DFT results

[r²SCAN+rVV10] a-Si3N4-AlN (molar ratio 38.7:61.3) (remark: a learned potential made the glass): mean Z*_Al = 2.79 e, mean Z*_N = -2.51 e, mean Z*_Si = 3.21 e